Within r²SCAN ΔSCF on HSE06 geometries, a Ge atom (bonded to 3 Si at 2.34 to 2.38 Å and 1 Ge at 2.42 Å; 2.4 Å from the defect's centre; 4.8 Å into the Si0.75Ge0.25 from the interface) at a Si vacancy (charge -1; spin moment 1 μB; 3.4 Å into the Si0.75Ge0.25 from the interface) in a stack of SiO2/Si0.75Ge0.25(001) strained to Si (remark: atoms' shifts narrowly missed their lab check; one small model of the interface; the alloy is an ordered stand-in; the mean of any spin-split line; atoms move off their sites; a bond of the stack has broken; the defect has rebonded away from its first site) is found to have a core-level Ge 2p binding-energy shift (relative to the mean line inside the Si0.75Ge0.25 without the defect) of -0.49 eV. A vacancy of Ga next to interstitial H in zinc-blende GaP (space group F-43m) (charge -2, C3v symmetry, local vibrational mode: the 3rd highest of 3, mostly of atoms other than the defect's H, in a phonon gap) was studied in RPBE at r²SCAN's lattice (remark: its lab check passed, but had no case like this), where its harmonic wavenumber (64-site cell, one k-point) equals 263 cm-1. Si–O bond cleavage in Si(OH)2F-OSi(OH)3 (a cluster model of SiO2) by H3PO4 in aqueous solution (no further explicit waters, etchant at 1 mol/L, associative path) was studied in LC-ωPBE-D3(BJ)/SMD//B3LYP-D4 (remark: this method missed its lab check), where its Gibbs energy of the reactant complex relative to the separated reactants (25 °C) equals 0.9 kJ/mol, its Gibbs energy of the first transition state relative to the separated reactants (Si-O forms, 25 °C) equals 27.0 kJ/mol, its Gibbs energy of the first intermediate relative to the separated reactants (adduct, 25 °C) equals 19.1 kJ/mol, its Gibbs energy of the second transition state relative to the separated reactants (H transfer, 25 °C) equals 56.9 kJ/mol, its Gibbs energy of the second intermediate relative to the separated reactants (adduct, 25 °C) equals 51.5 kJ/mol and its Gibbs energy of the third transition state relative to the separated reactants (Si-O breaks, 25 °C) equals 55.2 kJ/mol. Within transition-state theory on r²SCAN+rVV10, the etch step *NH + HF(g) → F (on 1 Ti) + *NH-H (HF splitting its H-F bond) on TiN(111), with a full layer of NH in the places of the next N (0.93 nm² cell) (remark: not checked against measurements; a lower path may exist; a surface atom is also pulled from its site) is found to have a log10 of the rate of crossing the barrier in s⁻¹ (from the gas at 1 Torr, per free site, 25 °C) of -3.5, a log10 of the rate of crossing the barrier in s⁻¹ (from the gas at 1 Torr, per free site, 250 °C) of -0.9, a log10 of the rate of crossing the barrier in s⁻¹ (from the gas at 1 Torr, per free site, 600 °C) of 0.5, a log10 of the rate constant of crossing the barrier in s⁻¹ (from the adsorbed state, 25 °C) of -1.4, a log10 of the rate constant of crossing the barrier in s⁻¹ (from the adsorbed state, 250 °C) of 4.4 and a log10 of the rate constant of crossing the barrier in s⁻¹ (from the adsorbed state, 600 °C) of 7.5. Within RPBE on r²SCAN geometries, an indium substitutional on silicon (In_Si) in Pd2Si (space group No. 189) (the lowest of the inequivalent sites) (remark: not checked against measurements) is found to have a solution energy (against bulk In and bulk Si) of 0.58 eV. Within rev-vdW-DF2, N2H4* → 2 NH2* on Cp-precovered Ru(10-15) (1.8 Cp/nm²) (1.69 nm² cell) (remark: this method missed its lab check on clean surfaces' barriers; the clean surface's cell may differ in width) is found to have an energy of the transition state less that on the clean surface, both relative to the gas of 0.23 eV. Within rev-vdW-DF2, the band of the bend of SiH bonded to Ge and two Si (2 modes per cell) beside the reacting site before the step AsH3(g) → AsH2* + H* (at two bonded surface atoms (bare Ge and bare Ge)) on otherwise H-saturated Si(110) surface (1.3 nm² cell) (remark: not checked against measurements) is found to have an infrared intensity (per cell, field normal to the surface) of 2.0 km/mol. Within r2SCAN meta-GGA, dissolved Si in CHf (space group No. 225) (rich limits set by the pure elements or spontaneous vacancies, ignoring other compounds) (remark: this method missed its lab check) is found to have an equilibrium activation energy of diffusion by C vacancies, from its most stable site (Hf-rich) of 3.01 eV and an equilibrium activation energy of diffusion by C vacancies, from its most stable site (C-rich) of 4.46 eV. bond scission in Co(CO)3(NO)* to give Co(CO)3* and NO* on Si-terminated CoSi2(111) with a pre-existing H adlayer of 8.1 atoms per nm² (1.12 nm² cell) was studied in rev-vdW-DF2 (remark: this method missed its lab check on clean surfaces' barriers; the layer rearranges into a lower form than its reference; counts from the reactant's rearranged layer; the top may be too high, as its layer is in a higher form than the reactant's; DFT didn't follow the whole path), where its activation barrier from the adsorbed reactant equals 0.35 eV. Within r²SCAN ΔSCF, an O atom (neighbours Ga at 1.82 Å (which has 4 O), Zn at 1.95 Å (3 O), Ga at 2.07 Å (6 O); 2.59 Å from the defect) at interstitial H (charge -1; as H on metal; nearest metals Ga at 1.6 Å, Zn at 2.2 Å, Zn at 2.6 Å, Ga at 3.1 Å and Ga at 3.2 Å) in amorphous In-Ga-Zn oxide (In:Ga:Zn = 1:2:1) (remark: not checked against measurements; a learned potential made the glass; usually not the lowest form at this charge; includes a lasting rearrangement of the glass; without the cell's charged background, about 0.2 eV higher per unit of positive charge) is found to have a core-level O 1s binding-energy shift (relative to its element's mean in the defect-free film) of -0.47 eV. the reaction SiH3N(CH3)2* → N(CH3)2* + SiH3* on Ni/Si-terminated NiSi(111) precovered with 1.9 dmap per nm² (1.54 nm² cell, dmap: 1-dimethylamino-2-propoxide) was studied in RPBE//rev-vdW-DF2 (remark: the layer has a lower arrangement that the search missed; any barrier to entering the layer is left out), where its energy of the transition state relative to the gas-phase reactant equals 0.45 eV. Within LDA on r²SCAN+rVV10 geometries, a RuAl(110)/FE-Hf0.5Zr0.5O2(001) (Pca2_1)/RuAl(110) junction at zero bias (short circuit) (8 cation planes thick, ordered alloy, CsCl-type RuAl strained to fit the film, abrupt single-domain model, polarization counted from cubic fluorite, with 1/2 O added for each outermost cation at its top interface) (remark: not checked against measurements) is found to have a difference between the polarities in the two interfaces' mean electron barrier (polarized up minus down) of -0.02 eV and an energy difference between the polarities (polarized up minus down) of -0.25 J/m².